DFT-PBE run on Al₃RhNi₂ in P4/mmm, tetragonal, fixed Ir₂RhAl₃ cell finished: ρ0λ along c = 10.47 10⁻¹⁶ Ω m²
DFT-PBEsol run on Ni₂SrGe₂ in I4/mmm, tetragonal finished: ρ0λ along c = 12.70 10⁻¹⁶ Ω m²
DFT-PBE run on Pd₂SrAs₂ in I4/mmm, tetragonal finished: ρ0λ along c = 10.28 10⁻¹⁶ Ω m²
DFT-PBE run on Ni₂LaP₂ in I4/mmm, tetragonal, fixed LaNi₂Ge₂ cell finished: ρ0λ along c = 11.85 10⁻¹⁶ Ω m²
DFT-PBEsol run on vanadium diphosphide (VP₂) in P6/mmm, hexagonal finished: ρ0λ along c = 4.188 10⁻¹⁶ Ω m²
DFT-PBEsol run on Zn₅Y in P6/mmm, hexagonal finished: ρ0λ along c = 12.59 10⁻¹⁶ Ω m²